Simulation summary

Crystal	Space group	Case	Functional	Remark	Result
Al₆AsSb₅	C2, no. 5	(100) slab, t_film = 19.3 Å	hybrid DFT (HSE06)	-	average nearest-neighbour interatomic distance 2.582 Å; slab thickness d between the centres of the outermost atoms 17.73 Å; minimum distance between any two atoms 2.448 Å
SrLa₅Au₆	C2/m, no. 12	-	DFT (r2SCAN)	-	density of states within about 0.4 eV of the Fermi energy 0.758 states/eV per atom
Y₂Sc₂BBr₅	C2/m, no. 12	chlorine substitutional on bromine (next to 3 Sc and 1 Y), substitution level 1/15	DFT (PBEsol)	-	substitution energy E_sub -0.38 eV
Sr₄NiO₆	R3̄c, no. 167	selenium substitutional on oxygen, with 4.17% selenium	hybrid DFT (HSE06)	-	theoretical maximum gap around the Fermi energy 2.083 eV; theoretical energy gap between occupied and unoccupied states 2.083 eV
ordered Au₂Sn₀.₅Si₀.₅Sb	Imma, no. 74	-	HISS	-	density of states within about 0.4 eV of the Fermi energy 0.350 states/eV per atom
HfZr₃NbN₅	I4mm, no. 107	neutral hafnium-site vacancy, 50 atoms per supercell	vdW-DF2	doubtful: the cells may differ in a second way, such as a distortion that only some of them made, so their differences needn't come from the stated change	density of states within about 0.4 eV of the Fermi energy 0.339 states/eV per atom
SrPt3Si2	P63/mmc	-	SevenNet-0 (machine-learned potential)	-	VRH shear modulus G 24.10 GPa; Hill-averaged Young's modulus 67.85 GPa; single-crystal elastic constant C11 186.0 GPa; single-crystal elastic constant C12 144.8 GPa; single-crystal elastic constant C13 87.59 GPa; single-crystal elastic constant C33 134.8 GPa
LaPdSi2	Cmcm	-	DFT (PBEsol)	-	density of states within about 0.4 eV of the Fermi energy 0.397 states/eV per atom
MgTi4N5	Immm	(010) surface, 8.4 Å film	hybrid DFT (HSE06)	-	density of states within about 0.2 eV of the Fermi energy 0.233 states/eV per atom
NiCdF₆	R3̄, no. 148	-	DFT (r2SCAN)	-	a-axis length 4.948 Å; unit-cell parameter c 13.82 Å
SnGe3Si3C	Pm	-	DFT (r2SCAN)	-	calculated density 4.466 g/cc; average nearest-neighbour interatomic distance 2.238 Å; a-axis length 6.665 Å; b-axis length 3.837 Å; unit-cell parameter c 12.78 Å; conventional unit cell angle β 99.88 degrees
WNi₃	P6₃/mmc, no. 194	(0001) slab, t_film = 8.4 Å	hybrid DFT (HSE06)	doubtful: it includes the strain energy of another functional's geometry	surface energy 2.37 J/m^2